HSE06 + SOC gives hole-type charge carriers in orthorhombic Cu2CdGeSe2S2 (Fmm2, No. 42) a thermopower S with 1e+18 carriers/cm³ at 300 K of 501 μV/K, a thermopower S with 1e+19 carriers/cm³ at 300 K of 310 μV/K, a thermopower S with 1e+20 carriers/cm³ at 300 K of 159 μV/K and a thermopower S with 1e+21 carriers/cm³ at 300 K of 65 μV/K.
HSE06 + SOC predicts that conduction electrons in tetragonal BaMg2Sn2 (P4/nmm, No. 129) has a thermopower S with 1e+18 carriers/cm³ at 300 K of 3 μV/K, a thermopower S with 1e+19 carriers/cm³ at 300 K of 3 μV/K and a thermopower S with 1e+21 carriers/cm³ at 300 K of -2 μV/K.
HSE06 + SOC gives hole-type charge carriers in monoclinic LiNb3O8 (P21/c, No. 14) a thermopower S with 1e+21 carriers/cm³ at 300 K of 115 μV/K.
HSE06 + SOC predicts that conduction electrons in monoclinic AuSb2S2 (P21/m, No. 11) has a thermopower S with 1e+21 carriers/cm³ at 300 K of 1 μV/K.
r2SCAN + SOC predicts that conduction electrons in monoclinic YAs3O9 (Cc, No. 9) has a thermopower S with 1e+21 carriers/cm³ at 300 K of -19 μV/K.
HSE06 + SOC predicts that conduction electrons in monoclinic Nb2NiSe2S4 (C2/m, No. 12) has a thermopower S with 1e+18 carriers/cm³ at 300 K of -5 μV/K and a thermopower S with 1e+19 carriers/cm³ at 300 K of -5 μV/K.
HSE06 + SOC predicts that conduction electrons in monoclinic GeIr2Se5 (P2/m, No. 10) has a thermopower S with 1e+21 carriers/cm³ at 300 K of -44 μV/K.
HSE06 + SOC gives electrons in LiSrBi (Pnma) a thermopower S with 1e+18 carriers/cm³ at 300 K of -465 μV/K, a thermopower S with 1e+19 carriers/cm³ at 300 K of -273 μV/K, a thermopower S with 1e+20 carriers/cm³ at 300 K of -125 μV/K and a thermopower S with 1e+21 carriers/cm³ at 300 K of -40 μV/K.
HSE06 + SOC gives hole-type charge carriers in orthorhombic BaYAuTeSe2 (Cmcm, No. 63) a thermopower S with 1e+21 carriers/cm³ at 300 K of 27 μV/K.
r2SCAN + SOC gives electrons in Ca4(CN2)N2 (Pnma) a thermopower S with 1e+21 carriers/cm³ at 300 K of -15 μV/K.
HSE06 + SOC predicts that holes in BaSb (P-62m) has a thermopower S with 1e+21 carriers/cm³ at 300 K of 20 μV/K.
r2SCAN + SOC predicts that hole-type charge carriers in Sr-hardystonite (Sr2ZnSi2O7) has a thermopower S with 1e+21 carriers/cm³ at 300 K of 74 μV/K.